* Mg-Sc-Al compound MgSc4Al5 (space group #123), (001)-plane biaxial strain: +3%, cell clamped out of plane: DFT-HSE06 computed electronic band gap 0.00 eV
* SrIr2O6 (space group P-31m), +2.25% uniaxial strain along [0001]: DFT-PBEsol computed electronic band gap 0.00 eV
* Ca2SrAl2As4 (space group C2/m): DFT (LDA) computed electronic band gap 0.00 eV
* W2Mo2CrN5 (space group P3m1), +1.5% uniaxial strain along [0001]: TPSS computed electronic band gap 0.00 eV
* TiSnPt2S8 (space group P2/m): PBEsol+DMFT computed electronic band gap 0.00 eV
* BaFePtP2 (space group F222), -4.5% uniaxial strain along [110]: rev-vdW-DF2 computed electronic band gap 0.00 eV
* Ba-Ni-Cu compound BaNiCu2 (space group #160), biaxially strained by +1% in the (0001) plane: DFT-HSE06 computed electronic band gap 0.00 eV
* silver(III) oxide (Ag2O3) (space group #43), biaxially strained by +2% in the (100) plane: GW (G₀W₀@HSE06) computed electronic band gap 1.83 eV
* RhPtCu2Al2 (space group Fmm2): vdW-DF-C09 computed electronic band gap 0.00 eV
* Sn2H2Cl4 (space group #14): DFT-HSE06 computed electronic band gap 4.36 eV
* Fe-Pt-Pd-Ni compound Fe3Pt2PdNi6 (space group #25), at p = 2.5 GPa: DFT-r2SCAN computed electronic band gap 0.00 eV
* Se (space group C2221), -3% uniaxial strain along [010], other dimensions held: HSE06+D3(BJ) computed electronic band gap 1.42 eV; vs experiment: unstrained Se (P3121): band gap 1.79 eV
* Sn3Ge3Se5Te (space group #99): r2SCANh computed electronic band gap 0.58 eV
* Sr-Ca-Ir-Rh compound SrCaIr3Rh (space group #166), R-3m ordering, 75% unlike pairs: DFT-PBEsol computed electronic band gap 0.00 eV
* dibarium trisilicate (Ba2Si3O8) (space group #4), biaxially strained by -1.5% in the (001) plane: TASK computed electronic band gap 7.34 eV
* hafnium zirconium oxide Hf3ZrO8 (space group #115): DFT-r2SCAN computed electronic band gap 4.94 eV
* Rh-Cu-Al compound Rh4CuAl5 (space group #123), biaxially strained by +2.4% in the (001) plane: DFT-HSE06 computed electronic band gap 0.00 eV
* copper zinc scandium oxide CuZnScO3 (space group #156): HSE06+D3(BJ) computed electronic band gap 1.94 eV
* Zn2SSe (space group #8), uniaxial strain ∥ [100]: -1%: HSE06@PBE computed electronic band gap 2.74 eV
* Ca-Ir-Al compound Ca2Ir2Al (space group #71): DFT (LDA) computed electronic band gap 0.00 eV
* gittinsite (CaZrSi2O7): evGW0@PBEsol computed electronic band gap 7.75 eV
* B2 CoFe, biaxially strained by +1.5% in the (110) plane: DFT-HSE06 computed electronic band gap 0.00 eV; vs experiment: unstrained CoFe (phase not stated): band gap 0 eV (metallic, no gap)
* lanthanum copper zirconium sulfide La3CuZrS7 (space group #173): DFT-HSE06 computed electronic band gap 2.83 eV
* TaSbRh6 (space group P4/mmm), -3.6% uniaxial strain along [110], other dimensions held: rMS-RPBEl computed electronic band gap 0.00 eV